DFT results

Within r²SCAN+rVV10, CaLa2YSe4 (P2/m) is found to have a bulk modulus B_0 of 72 GPa. Sc5PdAg4 (P4/mmm) was studied in r²SCAN, where its bulk modulus B_0 equals 94 GPa. Al2Si2O7 (C2/c) was studied in r²SCAN, where its bulk modulus B_0 equals 146 GPa. ZnSbN (Cm) was studied in r²SCAN+rVV10, where its bulk modulus B_0 equals 18 GPa. cubic antiperovskite Ca3AuN was studied in r²SCAN, where its bulk modulus B_0 equals 60 GPa. TbPd2Ge (Pnma) was studied in r²SCAN, where its bulk modulus B_0 equals 128 GPa. Within r²SCAN, SrYZn10 (Pmmm) is found to have a bulk modulus B_0 of 77 GPa. MnRuPdAl (F-43m) was studied in r²SCAN, where its bulk modulus B_0 equals 185 GPa. Within r²SCAN, TbAsS (Pnma) is found to have a bulk modulus B_0 of 90 GPa. Within r²SCAN+rVV10, CdGa4Bi4S (R3m) is found to have a bulk modulus B_0 of 47 GPa. Within r²SCAN, ordered BaSn2.5Ge0.5 (I4mm) is found to have a bulk modulus B_0 of 34 GPa. La3Mg2Pd3In (Amm2) was studied in r²SCAN, where its bulk modulus B_0 equals 68 GPa. Within r²SCAN, Ba5In2 (Ibam) is found to have a bulk modulus B_0 of 16 GPa. Within r²SCAN+rVV10, Pd3AuBi6Sb2 (R-3) is found to have a bulk modulus B_0 of 85 GPa. Within r²SCAN, YTiF7 (P21/c) is found to have a bulk modulus B_0 of 57 GPa. YTiMnGe2 (I-4m2) was studied in r²SCAN, where its bulk modulus B_0 equals 89 GPa.